According to DFT-PBEsol, RuPtAl2 (space group P4/mmm) (remark: without LO-TO splitting) has a highest-frequency Γ mode without LO–TO splitting of 338 cm-1.